Simulation summary

| compound | space group | system | functional | result |
|---|---|---|---|---|
| intermetallic CoFe | - | (110) slab, roughly 12 Å in thickness, outermost Fe sites occupied by Pt | GGA-PBE | work function 5.35 eV |
| WMoSeTe3 | P3m1 | neutral Se-on-W antisite, 24-atom cell | r²SCAN | calculated gap between filled and empty levels 0.000 eV |